Calculated properties

NiCuAuIn in No. 216 / r2SCAN / nearest neighbours (Cu–Au): 2.68 Å / nearest neighbours (Ni–Au): 2.68 Å / nearest neighbours (Ni–In): 2.68 Å
Y2V2Ge2C in No. 139 / r2SCAN / nearest neighbours (V–C): 2.04 Å / nearest neighbours (Y–C): 2.44 Å / nearest neighbours (V–Ge): 2.73 Å